Calculated properties

Crystal & Symmetry & Case & Functional & Remark & Result \\
\hline
KAuS & Cmcm & P substituting for S, 1 in 8 & r2SCAN+rVV10 & - & total spin moment per cell 1 μ_B; maximum atom-resolved spin moment 0.295 μ_B \\
MgZnGeO4 & C2/m, #12 & N-on-O substitution (site 1 of 3), 12.5% N doping & RPBE & - & total spin moment per cell 1 μ_B; maximum atom-resolved spin moment 0.407 μ_B \\
potassium hexafluorogermanate & P-3, #147 & neutral interstitial F, 27-atom supercell & DFT (PBEsol) & - & total spin moment per cell 1 μ_B; maximum atom-resolved spin moment 0.475 μ_B \\
AlBN2 & P-4m2, #115 & O-on-N substitution, on 1 of 16 sublattice sites & DFT (PBE) & - & total spin moment per cell 0.969 μ_B; maximum atom-resolved spin moment 0.593 μ_B \\
GeSi2O6 & C2, #5 & N-on-O substitution (site 1 of 3), 16.7% N doping & mBJ & - & total spin moment per cell 1 μ_B; maximum atom-resolved spin moment 0.616 μ_B \\
Al4AsN3 & P-43m & Si substituting for N, 1 in 12 & PBE+D3 & doubtful & total spin moment per cell 0.255 μ_B; maximum atom-resolved spin moment 0.020 μ_B \\
zinc-blende gallium arsenide & F-43m, #216 & neutral missing As atom, 32-atom supercell & DFT (PBE) & doubtful & total spin moment per cell 0.000 μ_B; maximum atom-resolved spin moment 0.000 μ_B \\
Mg3Zn2O5 & C2/m, #12 & neutral missing Mg atom (site 2 of 2), 30-atom supercell & DFT (LDA) & doubtful: the moment doesn't fit the electron count, so bands are partly filled on this k-mesh & total spin moment per cell 0.769 μ_B; maximum atom-resolved spin moment 0.060 μ_B \\
alpha-Si3N4 & P31c & C substituting for N (site 1 of 4), 1 in 16 & PBE+D3 & - & total spin moment per cell 1 μ_B; maximum atom-resolved spin moment 0.821 μ_B \\
Mg2CdZnO4 & P4/mmm, #123 & N-on-O substitution (next to 2 Cd and 4 Mg), on 1 of 16 sublattice sites & r2SCAN+D3(BJ)-ATM & doubtful: the moment doesn't fit the electron count, so bands are partly filled on this k-mesh & total spin moment per cell 0.630 μ_B; maximum atom-resolved spin moment 0.263 μ_B \\
hexagonal lanthanum oxysulfide & - & neutral missing La atom, 30-atom supercell & DFT (PBEsol) & doubtful: the moment doesn't fit the electron count, so bands are partly filled on this k-mesh & total spin moment per cell 2.764 μ_B; maximum atom-resolved spin moment 0.306 μ_B \\
Sn2Ge3Si3 & P3m1, #156 & In-on-Sn substitution (next to 1 Ge and 3 Si), 25% In doping & DFT (PBEsol) & doubtful & total spin moment per cell 0.126 μ_B; maximum atom-resolved spin moment 0.022 μ_B \\
Li2H2SeO5 & P21, #4 & Hg-on-Li substitution (site 1 of 2), 12.5% Hg doping & DFT (PBEsol) & - & total spin moment per cell 1 μ_B \\
hafnium silicate & F-43m, #216 & Al-on-Si substitution, on 1 of 4 sublattice sites & DFT (PBEsol) & - & total spin moment per cell 1 μ_B; maximum atom-resolved spin moment 0.086 μ_B \\
VBrCl & Cm, #8 & neutral antisite Cl on the Br sublattice, 36-atom supercell & r2SCAN+D3(BJ) & - & total spin moment per cell 0.000 μ_B; maximum atom-resolved spin moment 2.426 μ_B \\
tungsten trioxide & Pm-3m, #221 & neutral missing O atom, 32-atom supercell & DFT (PBEsol) & doubtful: the moment doesn't fit the electron count, so bands are partly filled on this k-mesh & total spin moment per cell 0.659 μ_B; maximum atom-resolved spin moment 0.058 μ_B \\